Computed values

- aqueous cleavage of the Si-O bond of Si(OH)2-O in the ring Si(OH)2O(SiH2O) (a cluster model of strained SiO2) by acid hydrolysis with H3O⁺, associative pathway, 3 additional explicit waters, etchant concentration 1 mol/L: r²SCAN-D4/SMD//B3LYP-D4 (remark: this method missed its lab check; probably too high, as the hydronium must stay beside the bond) ΔGRC relative to isolated reactants (T = 25 °C) 26.3 kJ mol⁻¹, activation free energy from the separated reactants to the first transition state (Si–O bond formation) at 25 °C 45.9 kJ mol⁻¹, relative Gibbs energy of intermediate 1 (adduct, 25 °C, separated reactants = 0) 36.3 kJ mol⁻¹, free energy of the hydrogen-transfer transition state TS2 with respect to the isolated reactants at 25 °C 33.2 kJ mol⁻¹, relative free energy at 25 °C of the adduct formed as the second intermediate, with the sum of the isolated reactants set to zero 33.6 kJ mol⁻¹, G_rel of TS3 (breaking Si···O bond, 3 H transfers, zero at separated reactants, 25 °C) 39.4 kJ mol⁻¹
- clean TiSi2(001) with the C54 structure, reaction MoO2Cl2 → MoO2Cl* + Cl* at a full inhibitor layer of pyridine (bound by pyridine → C5H4N* + H*; 3.8 per nm²), less one molecule per cell,, 10 Pa gas pressure, 1.57 nm² cell: transition-state theory on optB88-vdW//r²SCAN+rVV10 (remark: not checked against measurements; from a constrained structure, not a true saddle; other bonds change too; the slab has a lower form; with estimated vibrations) common logarithm of the rate coefficient for the reverse process (per second) at 400 °C 11.5
- T-phase (P4mm) BaTiO3 (001) layer between two grounded Pt (001) contacts, 16 cation planes thick, ending in TiO2 below and BaO above, fcc Pt strained to fit the film, abrupt single-domain model, polarized toward the top interface, planes counted from the interface that the polarization points away from: r²SCAN+rVV10 (remark: not checked against measurements) local cation–anion polar displacement normal to the interface at cation plane 7 0.16 Å, local cation–anion polar displacement normal to the interface at cation plane 8 0.16 Å, local cation–anion polar displacement normal to the interface at cation plane 9 0.16 Å, local cation–anion polar displacement normal to the interface at cation plane 10 0.16 Å, local cation–anion polar displacement normal to the interface at cation plane 11 0.16 Å, local cation–anion polar displacement normal to the interface at cation plane 12 0.16 Å
- Al1 Sb1 in F-43m, cubic, anti-phase boundary on the (112) plane, averaged over two nonequivalent interfaces: LDA on r²SCAN geometries (remark: not checked against measurements; the two boundaries charge each other, so it depends on their spacing) planar fault energy 555 mJ/m²